Computed values

vdW-DF3-opt2 gives YSe2S [Cmcm] a cell volume per atom of 21.8 Å^3/atom. PBEsol predicts that layered LiTiO2 [R-3m] has a heat of formation of -2.70 eV per atom.